Calculations on AgZnSbTe4 (I-4, no. 82) with DFT (r2SCAN) yield a bulk modulus of 23 GPa. With r2SCAN+rVV10, we obtain for MoAs2Te2 (P3m1) a bulk modulus of 33 GPa. Calculations on KCu2Te2 (I4/mmm) with DFT (r2SCAN) yield a bulk modulus of 31 GPa. With DFT (r2SCAN), we obtain for HfSnO4 (P21/c, no. 14) a bulk modulus of 190 GPa.